First-principles data

crystal, symmetry, system, functional, remark, result
Sc3Hf5N8, R-3m, "neutral Hf vacancy (site 2 of 3), 32-atom cell", hybrid DFT (HSE06), -, density of states within about 0.4 eV of the Fermi energy 0.169 states/eV per atom
Ga₅Ca₃, "P2₁/m, monoclinic", "Zn_Ga (site 1 of 3), substitution level 1/20", r²SCAN+SOC, -, density of states within about 0.4 eV of the Fermi energy 0.283 states/eV per atom
famatinite Cu₃SbS₄, "I4̄2m, tetragonal", "Te_S, substitution level 1/16", DFT (LDA), -, density of states within about 0.4 eV of the Fermi energy 0.328 states/eV per atom
Co4Ni3Cu3, P3m1, "Al substituting for Co (site 3 of 4), 25% Al", hybrid DFT (HSE06), "doubtful: the run may have ended in a false, metastable or unconverged electronic or spin state", density of states within about 0.4 eV of the Fermi energy 0.326 states/eV per atom; spin polarisation in the vicinity of the Fermi level -28.51 %; total spin magnetic moment of the cell 7.774 μB; largest local magnetic moment (spin contribution) 2.056 μB
GaMoNbTi, "P4mm, tetragonal", "Ti_Nb⁰, calculated in a cell of 32 atoms", r²SCAN+SOC, -, density of states within about 0.4 eV of the Fermi energy 0.500 states/eV per atom
InZnAu₁₄, "P4/mmm, tetragonal", "Ag_Au (site 2 of 5), substitution level 1/28", hybrid DFT (HSE06), -, density of states within about 0.4 eV of the Fermi energy 0.271 states/eV per atom
Ti₃Zr₅N₈, "P4/mmm, tetragonal", "W_Zr (site 1 of 3), dopant: W, 10%", r²SCAN+SOC, -, density of states within about 0.4 eV of the Fermi energy 0.387 states/eV per atom
Sr2PdAuZn2, Pmc21, -, DFT (r2SCAN), -, "density of states within about 0.4 eV of the Fermi energy 0.494 states/eV per atom; E_mix (ref. SrPdZn and SrAuZn, both Pnma) 4.304 meV atom⁻¹"
La₄Ba₂As₃N₂, "I4/mmm, tetragonal", -, DFT-PBEsol, -, density of states within about 0.4 eV of the Fermi energy 0.270 states/eV per atom
La₂AsSe, "Pmmn, orthorhombic", "V_As⁰, calculated in a cell of 32 atoms", DFT (r2SCAN), -, density of states within about 0.4 eV of the Fermi energy 0.480 states/eV per atom
RhPdCuAl, F-43m, "neutral Al-on-Rh antisite, 32-atom cell", DFT-PBEsol, -, density of states within about 0.4 eV of the Fermi energy 0.317 states/eV per atom
Sc3Ni7B2, C2/m, -, DFT-PBEsol, -, density of states within about 0.4 eV of the Fermi energy 0.590 states/eV per atom
Ba2Ag4SnGe3, P-4m2, "neutral Ag vacancy (site 3 of 3), 40-atom cell", rVV10, -, density of states within about 0.4 eV of the Fermi energy 0.510 states/eV per atom
AlB2-type ScB2, P6/mmm, "Ba substituting for Sc, 1 in 8", DFT (LDA), -, density of states within about 0.4 eV of the Fermi energy 0.383 states/eV per atom
AgPt₄Te₈, "I4̄m2, tetragonal", -, vdW-DF-C09, -, density of states within about 0.4 eV of the Fermi energy 0.432 states/eV per atom
CuIr₃Sr₂Ge₄, "C222, orthorhombic", -, BEEF-vdW, -, density of states within about 0.4 eV of the Fermi energy 0.591 states/eV per atom
Au₂Ca₂PSb, "P3m1, trigonal", -, SCAN+rVV10, doubtful, density of states within about 0.4 eV of the Fermi energy 0.233 states/eV per atom
TiTaNi2Si2, Amm2, "neutral Si vacancy (14-fold site), 24-atom cell", r²SCAN+SOC, -, density of states within about 0.4 eV of the Fermi energy 0.614 states/eV per atom
FeAl3Si2, I4cm, "neutral Al vacancy (9-fold site), 24-atom cell", r²SCAN+rVV10, -, density of states within about 0.4 eV of the Fermi energy 0.305 states/eV per atom
MoCo3Si5, I-4m2, "Ni substituting for Co (next to 8 Si), 1 in 12", r²SCAN+rVV10, -, density of states within about 0.4 eV of the Fermi energy 0.244 states/eV per atom
GaY₈Se₄S₃, "R3̄m, rhombohedral", "I_Se (site 2 of 2), substitution level 1/8", r²SCAN+SOC, -, density of states within about 0.4 eV of the Fermi energy 0.351 states/eV per atom
Cu₆BaAs₂, "P4/mmm, tetragonal", -, MS-B86bl, -, density of states within about 0.4 eV of the Fermi energy 0.306 states/eV per atom
Zn₄PtMg₅, "P4/mmm, tetragonal", "Li_Mg (next to 6 Mg and 8 Zn), substitution level 1/20", hybrid DFT (HSE06), doubtful, density of states within about 0.4 eV of the Fermi energy 0.236 states/eV per atom
TaMo2, I4/mmm, "neutral Ta vacancy, 27-atom cell", MVS, -, density of states within about 0.4 eV of the Fermi energy 0.639 states/eV per atom